Simulation summary

formula  symmetry  functional  remark  enthalpy of mixing ΔH_mix from the Fmmm end members Pd6CoAl2 and Pt6CoAl2 [meV per atom]
orthorhombic PdPt5CoAl2  Fmm2  r2SCAN  doubtful: the cells may be in different spin or electronic states, so their differences needn't come from the stated change  -5.313